First-principles data

Ti3Co2Ge4 (space group C2/m) was studied in r2SCAN, where its density of states within about 0.4 eV of the Fermi level equals 0.653 states/eV per atom.
A neutral Al-on-Zn antisite defect (AlZn) (next to 3 Al and 9 Zn) in Al3Zn4 (space group P63/m) (28-atom cell) was studied in r2SCAN, where its mean outward shift of the defect site's first shell of neighbours equals 0.012 Å and its largest shift of a host atom equals 0.017 Å.
Within r2SCAN, a neutral Sr vacancy in Sr2FeAlO6 (space group P4/mmm) (40-atom cell, from the pure elements) (remark: doubtful: it includes the strain energy of another functional's geometry) is found to have a defect formation energy of 9.7 eV.
Within r2SCAN, ordered MgGeSeS0.5Te1.5 (space group Cm) is found to have a volume of 26 Å³/atom.
Within r²SCAN+D3(BJ)-ATM, the Bi2MgSr2(110) surface (space group Cmc21) (9.4 Å film) is found to have a calculated band gap of 0.8 eV.
Within r2SCAN, a neutral vacant Rh site (VRh) in ZnCuAuRh (space group F-43m) (32-atom cell) is found to have a mean outward shift of the defect site's first shell of neighbours of -0.056 Å and a largest shift of a host atom of 0.062 Å.
Within PBEsol, the neutral S self-interstitial (S_i) in LaSrAsS (space group R3m) (28-atom cell, from the pure elements) is found to have a defect formation energy of 0.5 eV.
A neutral vacant Cu site (VCu) (site 2 of 5) in AlCu7Y2 (space group P-4m2) (40-atom cell) was studied in r2SCAN, where its density of states within about 0.4 eV of the Fermi level equals 0.497 states/eV per atom.
Al2Mo2TaW3 (space group Pmm2) was studied in HSE06, where its bulk modulus equals 251 GPa.
Within HSE06, Sc2InLa5O12 (space group P1) is found to have a density of 5.746 g/cm³, a mean distance to the nearest neighbour of 2.196 Å, a lattice constant a of 6.758 Å, a lattice constant b of 6.834 Å, a lattice constant c of 6.848 Å and a mean distance from In to its 6 nearest neighbours of 2.261 Å.
Within r²SCAN+D3(BJ), a substitutional Ge impurity at the As site (GeAs) in AsOF (space group P21/c) (1 in 8) is found to have a substitution energy of 0.6 eV.
MnNaK2Cl6 (space group I4/m) was studied in r²SCAN+rVV10, where its calculated widest gap near the Fermi level equals 1.457 eV and its calculated gap between filled and empty levels equals 0.714 eV.